Simulation summary

When SrCF in C2/m is calculated with hybrid DFT (HSE06), the theoretical maximum gap around the Fermi energy is 5.016 eV and the theoretical HOMO-LUMO gap is 5.016 eV.